Within HSE06-D3(BJ)//r2SCAN+rVV10, the reaction Al* + 3 F* + 2 SiI4(g) → Al vacancy + AlFI2(g) + 2 SiFI3(g) at a top Al atom (originally bonded to 2 O and 2 F) on a-Al₂O₃ surface, F surface density 7.2 nm⁻² (A = 1.11 nm² per surface cell) (remark: r2SCAN+rVV10 missed its lab check on which materials etch; one patch of a glass that a learned potential made; the surface is metastable, as it has a lower form) is found to have an overall reaction energy per atom removed of 2.87 eV.
Within LAK, an O vacancy in a stack of monoclinic HfO2(001) between TiN(111) electrodes (7.4 Å from the electrode's outer plane at interface 1, in the monoclinic HfO2, at a site bonded to 3 Hf, 6.3×10¹³ per cm²) (remark: one site in one model) is found to have a charge state at the electrode's Fermi level of 0.00 e and a number of Bader electrons that the electrode gains from the defect of 0.01.
Within one-shot HSE06 on r2SCAN+rVV10 orbitals and geometries, a free-standing (-101) film of 8 cation layers cut from monoclinic (P21/c) HfO2 (with 2 H2O taken up on each face per 35 Å² cell) (remark: not checked against measurements) is found to have an energy relative to the bulk monoclinic (P21/c) phase and free H2O at 0 K of 36.3 meV per cation.
Within DFT-r2SCAN, an O atom (neighbours Ga at 1.86 Å (which has 4 O), Zn at 1.94 Å (4 O), Zn at 2.06 Å (4 O), Zn at 2.09 Å (5 O); 2.32 Å from the defect) at an O vacancy (charge +2; the missing O was bonded to 1 In and 3 Zn; nearest metals Zn at 2.1 Å, In at 2.2 Å, Zn at 2.7 Å, Zn at 2.8 Å and Ga at 3.3 Å) in low-density a-InGaZnO₄ model with ρ = 5.53 g·cm⁻³ (remark: such values missed their lab check; a learned potential made the glass) is found to have a quadrupole coupling C_Q of ¹⁷O of -3.01 MHz and a field-gradient asymmetry η of 0.68.